Simulation summary

SevenNet-0+D3(BJ) (machine-learned potential) gives Zn₂TiSnO₆ in #146 (in the Zn₂HfSnO₆ lattice) (remark: without LO-TO splitting) a highest zone-center phonon of 616 cm⁻¹.

HSE06 predicts that HfZrZnIn in P4mm (on the lattice of HfTiZnIn) (remark: without LO-TO splitting) has a highest zone-center phonon of 216 cm⁻¹.

MACE-MPA-0 (machine-learned potential) gives CuNi₂Co₃ in #123 (in the PtNi₂Co₃ lattice) (remark: without LO-TO splitting) a highest zone-center phonon of 214 cm⁻¹.

HSE06+D3(BJ) gives TiSnS2Te2 in P3m1 (on the lattice of ZrSnS2Te2) (remark: without LO-TO splitting) a highest zone-center phonon of 317 cm⁻¹.

r2SCAN predicts that MoW₂N₆ in #21 (1.5 GPa) (remark: without LO-TO splitting) has a highest zone-center phonon of 1205 cm⁻¹.

r2SCAN gives KNa₂ZnH₅ in #71 (-1% biaxial strain parallel to (001)) (remark: without LO-TO splitting) a highest zone-center phonon of 1320 cm⁻¹.

SOGGA predicts that WZnAl₂ in #119 (+2% biaxial strain parallel to (001)) (remark: without LO-TO splitting) has a highest zone-center phonon of 338 cm⁻¹.

r2SCAN gives Pb₄CdSTe₄ in #166 (uniaxially strained by +3% along [11̄00], zero transverse strain) (remark: without LO-TO splitting) a highest zone-center phonon of 183 cm⁻¹.

r2SCAN+D3(BJ) predicts that SrHfNb2O8 in P-3m1 (on the lattice of SrHfV2O8) (remark: without LO-TO splitting) has a highest zone-center phonon of 1051 cm⁻¹.

BLYP gives ZrAgAl in P-6m2 (+1.5% uniaxial strain along [0001]) (remark: without LO-TO splitting) a highest zone-center phonon of 279 cm⁻¹.

r2SCAN gives Ta₂Cu in #11 (remark: without LO-TO splitting) a highest zone-center phonon of 213 cm⁻¹.

HISS predicts that TaNbMo₄ in #164 (remark: without LO-TO splitting) has a highest zone-center phonon of 277 cm⁻¹.

r2SCAN+D3(BJ) predicts that MgTiF₆ in #225 (remark: without LO-TO splitting) has a highest zone-center phonon of 687 cm⁻¹.

r2SCAN gives WPd2Ag in P4/mmm (-0.75% biaxial strain in the (001) plane) (remark: without LO-TO splitting) a highest zone-center phonon of 210 cm⁻¹.

HSE06 gives TiRh₂Cu in #123 (remark: without LO-TO splitting) a highest zone-center phonon of 244 cm⁻¹.

WC predicts that LiAu₂Si in #225 (remark: without LO-TO splitting) has a highest zone-center phonon of 377 cm⁻¹.

PBEsol gives MnP-type PtGe in Pnma (+1.5% biaxial strain in the (100) plane, other dimensions held) (remark: without LO-TO splitting) a highest zone-center phonon of 242 cm⁻¹.

HSE06 gives In₂Al₂SbAs₃ in #115 (-1.5% [001] uniaxial strain) (remark: without LO-TO splitting) a highest zone-center phonon of 354 cm⁻¹.

PET-MAD-S 1.6 (machine-learned potential) gives Hf2CTe in R-3m (remark: without LO-TO splitting) a highest zone-center phonon of 541 cm⁻¹.

HSE06 gives MgAg₄Sn in #216 (remark: without LO-TO splitting) a highest zone-center phonon of 243 cm⁻¹.

PET-OMat-S (machine-learned potential) predicts that Hg₄SSe₂Te in #123 (remark: without LO-TO splitting) has a highest zone-center phonon of 191 cm⁻¹.

MACE-MPA-0 (machine-learned potential) gives In₃GaPAs₃ in #160 (remark: without LO-TO splitting) a highest zone-center phonon of 313 cm⁻¹.

PBEsol gives Mg₂ZnCdSe₄ in #82 (remark: without LO-TO splitting) a highest zone-center phonon of 294 cm⁻¹.

r2SCAN predicts that Ba₂GaO₃Cl in #129 (in the Ba₂ScO₃Cl lattice) (remark: without LO-TO splitting) has a highest zone-center phonon of 636 cm⁻¹.